Compound & Case & Theory & Remark & Electron affinity (EA) [eV] \\
\hline
W$_{2}$Se$_{3}$Te & nanosheet, uniaxial ΔL/L$_{0}$ = +1.5% along the in-plane direction orthogonal to a shortest lattice vector & DFT (PBEsol) & doubtful & 3.8 \\
TiSeTe & nanosheet & DFT (PBE) & doubtful & 5.1 \\
MgZnPI & nanosheet, uniaxial ΔL/L$_{0}$ = +1% along the in-plane direction orthogonal to a shortest lattice vector & PBE+D3(BJ) & doubtful & 2.2 \\
InTe & nanosheet & PBE0@PBE & - & 3.2 \\